Calculated properties

Nb4W2AgCu in R-3m was studied in PBEsol (remark: without LO-TO splitting), where its ω_max(Γ) equals 211 cm^-1.
In experiments on Si0.8C0.2 (alloy, amorphous), the band gap is 2.0 eV (film, plasma-deposited from SiH4 and C2H4). CSi4 in I-4m2, no. 119 was studied in SCAN, where its calculated energy band gap equals 0.00 eV.